[HSE06 on r2SCAN geometries] amorphous InGaZnO4 (cooled at 3 K/ps), O atom (bonded to 1 Ga and 2 Zn; 3.63 Å from the defect) at an O vacancy holding two H (charge +2; as one H on metal and a hydroxyl; the missing O was bonded to 3 In and 1 Zn; nearest metals In at 2.1 Å, In at 2.1 Å, In at 2.6 Å, Zn at 2.7 Å and Ga at 3.2 Å) (remark: such values missed their lab check; a learned potential made the glass): oxygen-17 quadrupolar coupling C_Q = 5.19 MHz